According to DFT (r2SCAN), Ar impurity at the bcc-Mo Σ13(510)[001] STGB (Mo-site substitution at the loosest site, GB area per solute 0.76 nm²) (remark: this method missed its lab check) has a segregation energy from a substitutional site in bulk Mo (negative if bound) of -2.28 eV.